Computed values

GeTi₂C₂Sn (space group I-4m2, #119) was studied in r²SCAN, where its mean atomic volume equals 17.1 A^3/atom.